According to r²SCAN, a P interstitial (P_i) in monoclinic tetraboron carbide [Cm, no. 8] has a QTAIM charge of the P atom with the defect in the +1 charge state of -1.01 e.